[r2SCAN] Mo₃CrN₄ (P-6m2), Mn_Mo (site 2 of 2), substitution level 1/12: near-Fermi-level density of states (DOS, window half-width ≈ 0.4 eV) = 0.481 states/eV per atom, electron spin polarization in an energy window around E_F = 26.86 %, M_tot per cell = 5.74 μ_B, max. atomic spin moment m_s = 3.275 μ_B
[PBEsol] L11 NiCu, Au_Cu, 25% Au doping: a = 2.537 Å, c-axis lattice parameter = 12.49 Å, average nearest-neighbor distance at the 12-coordinate dopant site = 2.541 Å, per-atom volume change ΔV/V_0 = 7.692 %
[PBEsol] Al4SbP3 (P-43m): a = 5.642 Å
[PBE+D3] CaIn₂O₄ (Fd-3m), Oᵢ[0], 28 atoms/cell: calculated widest gap in the density of states around E_F = 1.846 eV, calculated gap between the highest occupied and lowest unoccupied levels = 1.846 eV; vs lab value: undoped CaIn2O4 (Pnma): band gap 3.2 eV (powder, approximate, RuO2-loaded photocatalyst)